Computed values

At the r2SCAN level, the Sr-Mg-La-In compound SrMgLaIn (P4mm, tetragonal) shows a volume of 33.2 Å³ per atom.
According to Hartree-Fock, the potassium copper gallium fluoride K2CuGaF6 (C2/m, monoclinic) has a calculated band gap of 13.32 eV.
According to HSE06, MnSiAl (P4_2/mmc, tetragonal) has a net magnetic moment of 1.03 μB per atom.
According to GAM, Sr2HfPtO6 (C2/m) (remark: doubtful) has a mean electron effective mass of 0.49 electron masses.
According to PET-MAD-S 1.6+D3(BJ) (machine-learned potential), the strontium palladium bromide SrPdBr6 (R-3, rhombohedral) has a volume of 29.7 Å³ per atom.
At the r2SCAN level, Al4CO4 (Cmc21) (+2.25% uniaxial strain along [001]) shows a calculated smallest direct gap of 4.382 eV.
At the HSE06 level, the magnesium zinc oxide Mg2ZnO3 (P-6m2, hexagonal) (-1% biaxial strain in the (0001) plane) shows a calculated band gap of 3.72 eV.
At the B3LYP level, Ti2Pt2GeSn (R3m, rhombohedral) shows a calculated band gap of 1.87 eV.
According to PBEsol, Sr2Fe2OS2H2 (I4/mmm) has a net magnetic moment of 0.76 μB per atom.
At the vdW-DF3-opt1 level, the cesium magnesium lead chloride Cs2MgPbCl6 (Fm-3m, cubic) shows a volume of 29.7 Å³ per atom.
At the PBEsol level, ScPt7 (Fm-3m) shows a Poisson's ratio (Hill average) of 0.357, a longitudinal speed of sound in a polycrystal of 4.352 km/s, a transverse speed of sound in a polycrystal of 2.052 km/s and an elastic Debye temperature of 277.2 K.
At the rSCAN level, the barium aluminum tantalum oxide Ba2AlTaO6 (Fm-3m, cubic) (at 10 GPa) shows a calculated band gap of 4.17 eV.
At the r2SCAN level, Mo2WB6 (R-3m) shows a density of states within about 0.2 eV of the Fermi level of 0.329 states/eV per atom.
According to rSCAN, the tantalum tungsten rhenium phosphide Ta2WReP4 (P-6m2, hexagonal) has a density of states within about 0.2 eV of the Fermi level of 0.447 states/eV per atom.
According to PBEsol, MgZnO2 (R3m) (+1% biaxial strain in the (0001) plane) has a strain normal to the (0001) plane of -0.747 %.
At the rMS-RPBEl level, CuIn4P4Se (R3m, rhombohedral) (remark: doubtful: it includes the strain energy of another functional's geometry) shows a formation energy of -0.14 eV per atom.